| Formula | Symmetry | Case | Functional | Remark | Volume [Å³/atom] |
|---|---|---|---|---|---|
| tetragonal strontium lead tin oxide SrPbSn<sub>2</sub>O<sub>6</sub> | I-42m, #121 | +3% isotropic strain within the (100) plane | PET-MAD-S 1.6 (machine-learned potential) | - | 13.8 |
| La4PTe3 | I4/mmm | - | PET-OMat-S (machine-learned potential) | - | 32.6 |
| Sc3Te2Se2 | C2/m | - | mBEEF | - | 25.9 |
| Ca2LaRuO6 | P-1 | - | PBEsol | - | 13.7 |
| cubic calcium tungsten indium oxide Ca<sub>2</sub>WInO<sub>6</sub> | Fm-3m, #225 | - | PET-OMat-S (machine-learned potential) | - | 13.6 |
| trigonal Hf<sub>3</sub>NbSe<sub>7</sub>Te | P3m1, #156 | - | rev-vdW-DF2 | - | 24.6 |
| Ru4Ag2CuNi5 | Cm | Cm order with 22% unlike pairs | r2SCAN | - | 13.2 |
| rhombohedral TiVCN | R3m, #160 | - | SevenNet-0 (machine-learned potential) | - | 9.4 |
| trigonal Ga<sub>3</sub>Al<sub>3</sub>P<sub>4</sub>N<sub>2</sub> | P3m1, #156 | - | HSE06 | - | 16.9 |
| tetragonal scandium iridium rhodium germanide Sc<sub>3</sub>IrRhGe | I4/mmm, #139 | - | GAM | doubtful: it relaxed to a cell whose proportions differ from the given one's by over 8% | 17.7 |
| tetragonal MgCdSi<sub>2</sub>As<sub>4</sub> | I-4, #82 | - | PBEsol | - | 23.6 |
| orthorhombic magnesium nickel oxide MgNi<sub>2</sub>O<sub>4</sub> | Cmcm, #63 | - | PET-OMat-S (machine-learned potential) | - | 9.3 |